Computed values

When Al<sub>3</sub>P<sub>2</sub>As [P3m1] ((0001) in-plane biaxial strain of +2.4%) is calculated with revPBE+D3(BJ), the calculated band gap is 1.5 eV. When RuSe2 [P63/mmc] is calculated with HSEsol, the calculated band gap is 0.0 eV. In the lab, RuSe2 (Pa-3) shows an optical gap of 1.0 eV (300 K, direct). When a sheet of PtSe2 (+2% biaxial strain in its plane) is calculated with GFN1-xTB (tight binding), the calculated band gap is 1.0 eV. When ScYN2 [P-6m2] (at 5 GPa) is calculated with HSE06+D3(BJ), the calculated band gap is 1.5 eV.